Computed values

- Bi1 K1 Na2 O4 (I4̄2m): DFT-r2SCAN calculated smallest valence-to-conduction band gap at the same k-point 2.057 eV
- La2 Rh3 Zn1 (R3̄m): DFT-PBEsol wavenumber of the lowest-lying optical phonon at the Brillouin zone centre (negative if imaginary) 77.28 1/cm, phonon-induced electrical resistivity parallel to the basal plane at 300 K 42.02 μΩ-cm, phonon-limited resistivity along the c axis at 300 K 29.18 μΩ-cm, electron-phonon coupling parameter 0.527, electron mean free path λ (300 K) 4.561 nm
- Ir5 Ni1 (P4/mmm), biaxial ε∥ = +1%, (110) plane: BEEF-vdW electronic DOS in a window of about ±0.2 eV centered on the Fermi energy 1.182 states/eV per atom, strain energy 4.275 meV atom⁻¹, mean biaxial stress (tension positive) 4.867 GPa
- Hf2 N4 W1 Zr1 (P3m1): DFT-PBEsol volume per atom 11.1 Å³ per atom
- Ag1 Ge1 In1 Te4 (I4̄): DFT-r2SCAN (remark: doubtful) direction-averaged optical dielectric constant 9.372, mean long-wavelength refractive index 3.061
- La1 Ni1 O2 (P4/mmm), biaxial ε∥ = -1.6%, (001) plane: LDA+U (remark: doubtful) strain energy 8.187 meV atom⁻¹, mean biaxial stress (tension positive) -6.803 GPa
- ordered PtAl₀.₂₅Ga₀.₇₅Ge (P4̄3m): r2SCAN+SOC formation energy -0.52 eV per atom
- Al3NPAs (P3m1): DFT-PBEsol single-crystal elastic constant C44 36.90 GPa, VRH Poisson's ratio 0.323, HV (empirical estimate) 5.699 GPa, longitudinal wave velocity of the polycrystalline aggregate 6.756 km/s, transverse sound velocity vt of the polycrystalline aggregate 3.454 km/s, Debye temperature (elastic) 443.1 K
- HgIn4As4O (R3m): DFT-HSE06 volume per atom 26.5 Å³ per atom
- S1 Ti3 (Cmcm): OFR2 electronic DOS in a window of about ±0.2 eV centered on the Fermi energy 0.723 states/eV per atom
- Pd1 V8 (I4/mmm), at 3 gigapascals: DFT-PBEsol volume per atom 12.9 Å³ per atom
- Ge1 Hg1 S1 (P3m1): DFT-PBEsol Debye temperature (elastic) 109.5 K
- LaCo2B2 (Fddd): DFT-PBEsol electron-phonon coupling parameter 0.319, electron mean free path λ (300 K) 5.688 nm
- HfNbPd (P4/nmm), on the lattice of HfNbAg: DFT-HSE06 electronic DOS in a window of about ±0.2 eV centered on the Fermi energy 0.673 states/eV per atom
- Na2TeO4 (I-42m): r2SCAN+D3(BJ)-ATM (remark: doubtful) harmonic mean of the directional hole effective masses 7.302 m0
- ordered In₀.₂₅Ga₀.₂₅Al₀.₅N (P4̄2m): PBEsol+D3(BJ) volume per atom 11.8 Å³ per atom
- TiV2C2 (Immm): PET-OMAD-S (machine-learned potential) Voigt–Reuss–Hill shear modulus 143.0 GPa, polycrystalline Young's modulus (Hill) 348.2 GPa, VRH Poisson's ratio 0.217, longitudinal wave velocity of the polycrystalline aggregate 8.606 km/s, transverse sound velocity vt of the polycrystalline aggregate 5.172 km/s, Debye temperature (elastic) 770.6 K
- F3 Tl1 Zn1 (Pm3̄m): DFT (LDA) calculated band gap Eg 3.80 eV
- ordered Hf₀.₅Zr₀.₅O₂ (Cmmm), at 12 gigapascals: HSE06+BSE Eb (lowest direct exciton) 0.418 eV, BSE refractive index at 589 nm 2.208
- B2 MnPd (Pm-3m): DFT-r2SCAN (remark: not the ground state; without LO-TO splitting) highest optical phonon frequency at Γ 204 1/cm
- Cu1 Hf2 Ru1 (Fm3̄m), [110] axis strained uniaxially by +0.8%: DFT-PBEsol wavenumber of the lowest-lying optical phonon at the Brillouin zone centre (negative if imaginary) 113.8 1/cm
- Al1 O6 Sc2 Y1 (R3): r2SCAN+D3(BJ)-ATM formation energy -3.60 eV per atom
- Br2 Cr1 H4 O2 (C2/m): HLE16 (remark: doubtful) electron effective mass m* 1.86 m0
- SbTeO (I4/mmm): DFT-r2SCAN formation energy -0.54 eV per atom